Simulation summary

r2SCAN+rVV10 run on Ba3Ga2Sb4 in #15 finished: 46 component of the elastic stiffness tensor in Voigt notation = -0.9 GPa
DFT-r2SCAN run on CaMg4In2 in #136 (remark: elastically unstable) finished: 11 component of the elastic stiffness tensor in Voigt notation = 41.9 GPa, 12 component of the elastic stiffness tensor in Voigt notation = 46.6 GPa, 13 component of the elastic stiffness tensor in Voigt notation = 24.8 GPa, 33 component of the elastic stiffness tensor in Voigt notation = 88.5 GPa, 44 component of the elastic stiffness tensor in Voigt notation = 24.3 GPa, 66 component of the elastic stiffness tensor in Voigt notation = 23.3 GPa
DFT-r2SCAN run on LaMg3Ni in P21/m finished: 46 component of the elastic stiffness tensor in Voigt notation = 11.2 GPa
DFT-r2SCAN run on Sr6ZnAl in I4/mmm finished: 11 component of the elastic stiffness tensor in Voigt notation = 32.9 GPa, 12 component of the elastic stiffness tensor in Voigt notation = 10.0 GPa, 13 component of the elastic stiffness tensor in Voigt notation = 11.2 GPa, 33 component of the elastic stiffness tensor in Voigt notation = 28.4 GPa, 44 component of the elastic stiffness tensor in Voigt notation = 12.5 GPa, 66 component of the elastic stiffness tensor in Voigt notation = 17.4 GPa